When the (01-12) surface of Ac3BiS3 in R3c is calculated with r2SCAN+rVV10, the surface energy σ is 0.8 J/m^2. When a (103)-oriented surface of CoFeMn in #107 is calculated with r2SCAN, the surface energy σ is 2.3 J/m^2. We ran r2SCAN on a (103)-oriented surface of Mn2NdSi2 in #139 and found that its surface energy σ is 1.2 J/m^2. When a (100)-oriented surface of half-Heusler IrTiAs is calculated with PBEsol, the surface energy σ is 2.2 J/m^2. When the (001) surface of La4Cr4O11 in P2/c is calculated with r2SCAN+U (remark: may be polar), the surface energy σ is 1.5 J/m^2. When the (110) surface of MnSeO3 in Pnma is calculated with r2SCAN+U, the surface energy σ is 0.5 J/m^2. We ran r2SCAN+rVV10 on the (10-1) surface of SrCaAg2Bi2 in P21/m and found that its surface energy σ is 0.8 J/m^2. We ran r2SCAN on a (111)-oriented surface of Hf3P4 in #220 and found that its surface energy σ is 1.2 J/m^2. We ran r2SCAN on the (112) surface of LiAl(SeO4)2 in C2/m and found that its surface energy σ is 0.4 J/m^2. When a (010)-oriented surface of Zn3Te2Se in #9 is calculated with r2SCAN+rVV10, the surface energy σ is 0.5 J/m^2. We ran r2SCAN+rVV10 on a (111)-oriented surface of TlRb2CsAt4 in #123 and found that its surface energy σ is 0.2 J/m^2. We ran r2SCAN on the (010) surface of YBiO4 in P2/c and found that its surface energy σ is 1.0 J/m^2. When a (100)-oriented surface of RhCo2 in #62 is calculated with r2SCAN, the surface energy σ is 2.1 J/m^2. We ran r2SCAN on the (01-13) surface of Hf2TaC2N in P-3m1 and found that its surface energy σ is 2.1 J/m^2. We ran r2SCAN on a (001)-oriented surface of CuAl2-type Fe2B and found that its surface energy σ is 2.8 J/m^2. We ran r2SCAN on a (111)-oriented surface of Pb4Pd4VZr3 in #215 and found that its surface energy σ is 1.4 J/m^2. When a (312)-oriented surface of Al4InN5 in #82 is calculated with r2SCAN, the surface energy σ is 2.3 J/m^2. We ran r2SCAN on the (0001) surface of Li2Sc3AsS4 in R-3m and found that its surface energy σ is 0.6 J/m^2. When the (221) surface of BeSnAsP in Cc is calculated with r2SCAN, the surface energy σ is 0.9 J/m^2. When a (301)-oriented surface of MnO in #119 is calculated with r2SCAN (remark: may be polar), the surface energy σ is 1.2 J/m^2. We ran r2SCAN on a (011)-oriented surface of FeKO2 in #61 and found that its surface energy σ is 0.9 J/m^2. We ran r2SCAN+rVV10 on a (100)-oriented surface of SbAs in #12 and found that its surface energy σ is 0.2 J/m^2. When a (211)-oriented surface of Sn4Pd4VHf3 in #215 is calculated with r2SCAN, the surface energy σ is 1.8 J/m^2. We ran PBEsol on a (201)-oriented surface of B20-type MnGe and found that its surface energy σ is 1.7 J/m^2. When a (100)-oriented surface of TaTiGaO6 in #113 is calculated with r2SCAN, the surface energy σ is 1.1 J/m^2. We ran r2SCAN on a (10-10)-oriented surface of NaSiBO4 in #173 and found that its surface energy σ is 1.0 J/m^2. When the (110) surface of AgCu2AsS4 in I-42m is calculated with r2SCAN+rVV10 (remark: may be polar), the surface energy σ is 0.5 J/m^2. When the (221) surface of HfOs3B in Pm-3m is calculated with PBEsol, the surface energy σ is 3.4 J/m^2. We ran r2SCAN on a (001)-oriented surface of Cs4PH2I3 in #42 and found that its surface energy σ is 0.1 J/m^2. We ran r2SCAN on the (112) surface of Co3Ni4Pt in Pmmm and found that its surface energy σ is 2.1 J/m^2. We ran r2SCAN on the (01-15) surface of Ta2Mn3Al in R-3m and found that its surface energy σ is 2.4 J/m^2. When a (120)-oriented surface of GaBiO3 in #26 is calculated with r2SCAN, the surface energy σ is 0.9 J/m^2.